DFT results

compound	symmetry	system	functional	remark	substitutional energy [eV]
chalcopyrite CuGaSe2	-	Hg_Cu, sublattice concentration 1/8	DFT-PBE	doubtful: it includes the strain energy of another functional's geometry	1.14
diamond cubic Si	Fd-3m	O substituting for Si, 1 in 54	DFT-PBE	-	-0.20
3C-SiC	-	In_Si, sublattice concentration 1/16	MACE-MPA-0 (machine-learned potential)	-	3.11
AgLiTcCl6	R3	Ni_Li, sublattice concentration 1/4	DFT-r2SCAN	doubtful: it includes the strain energy of another functional's geometry	-2.80